crystal, space group, system, theory, remark, result
anatase TiO2, I41/amd, "N on O's site next to Y on Ti's site, charge +1, spin 1/2, about Cs symmetry, nucleus: N with 1 O at 1.34 Å, 2 Ti at 1.98 to 2.13 Å and 1 Y at 2.42 Å, part of the defect and with the most spin", DD-PBE0 on HSE06 geometries, -, isotropic ¹⁴N hyperfine coupling a 20.9 MHz; axial ¹⁴N hyperfine coupling b (A∥ = a + 2b) 34.4 MHz; net spin on the atom (in its Voronoi cell) 0.660 electrons
Ge substituting for Al at the Σ3 (111)[1-10] symmetric tilt grain boundary in NiAl with the CsCl structure, -, one impurity atom per 0.57 nm², r2SCAN meta-GGA, not checked against measurements; the fracture surfaces are metastable, Rice-Wang change in the work of separation per solute atom (negative if embrittling) (solute at its most stable site on either fracture surface) -0.93 eV; change in the work of separation per area (solute at its most stable site on either fracture surface) -0.26 J/m²; free-surface segregation energy from a substitutional site in bulk NiAl (negative if bound) (solute at its most stable site on either fracture surface) -1.26 eV
hydrogen interstitial defect in amorphous In-Ga-Zn oxide of metal composition In:Ga:Zn = 2:1:3, -, "162-atom model no. 1, EF = E_CBM, chemical potential from ½H2", r2SCAN meta-GGA, "a learned potential made the glass; the activation energy is too high, to judge by measurements", lowest formation energy plus long-range migration barrier (charge +1) -0.19 eV
zincblende Si0.5Ge0.5, F-43m, "hydrogen interstitial defect complexed with gallium at the silicon position, an ordered alloy, charge -1, spin 1/2, about Cs symmetry, nucleus: H with 1 Si at 1.58 Å and 1 Ge at 1.72 Å, part of the defect, 1.58 Å from the atom with the most spin", PBEsol on HSE06 geometries, this charge is never the stable one; probably depends on the cell's size, isotropic ¹H hyperfine coupling a -11.8 MHz; axial ¹H hyperfine coupling b (A∥ = a + 2b) 5.30 MHz; net spin on the atom (in its Voronoi cell) 0.038 electrons
amorphous In-Ga-Zn oxide (In:Ga:Zn = 4:1:1), -, "O atom (bonded to 2 In, 1 Ga and 1 Zn; 3.07 Å from the defect) at an O vacancy holding two H (charge +2; as one H on metal and a hydroxyl; the missing O was bonded to 3 In; nearest metals In at 2.1 Å, In at 2.1 Å, In at 2.2 Å, In at 3.0 Å and In at 3.5 Å)", LAK on r2SCAN geometries, "such values missed their lab check; a learned potential made the glass; the structure isn't a minimum in HSE06; the sign means little, as η is near 1", quadrupole coupling C_Q of ¹⁷O -2.62 MHz
Co, P63/mmc, "in shear on (11-20) along [0001], other stresses relaxed", RPBE, the same calculation in PBEsol missed its lab check; in PBEsol an instability sets in before the peak, ideal shear strength (first peak of the true stress) 8.98 GPa
[Ta(C7H4O3)(OH)3(H2O)] dissolved in water, -, "distorted octahedral, singlet, ligand bound by 1 carboxyl O and 1 phenolic O; ligand, in any protonation state: salicylate", B3LYP-D4/C-PCM with no outer waters, -, bond length from Ta to the ligand's phenolic O 1.988 Å; bond length from Ta to the ligand's carboxyl O 2.041 Å; shortest bond length from Ta to hydroxide 1.917 Å; longest bond length from Ta to hydroxide 1.926 Å; bond length from Ta to water 2.294 Å
Hf(NH2)3F + NH3 → Hf(NH2)4 + HF (gas-phase protonolysis), -, -, collision-limit rate theory on r2SCAN-D4//ωB97X-D3(BJ), "the same calculation in ωB97M-V missed its lab check on rates; no saddle was found, and the real rate may be far lower", "log10 of an upper bound on the rate constant in cm³ molecule⁻¹ s⁻¹ (100 °C, high-pressure limit) -27.3; log10 of an upper bound on the rate constant in cm³ molecule⁻¹ s⁻¹ (200 °C, high-pressure limit) -23.4; log10 of an upper bound on the rate constant in cm³ molecule⁻¹ s⁻¹ (300 °C, high-pressure limit) -20.8; log10 of an upper bound on the rate constant in cm³ molecule⁻¹ s⁻¹ (400 °C, high-pressure limit) -19.0"